compound  case  theory  interatomic distance d(Ba-Cl) [angstrom]
gaseous BaCl  name: barium monochloride  ωB97X-D3(BJ)  2.644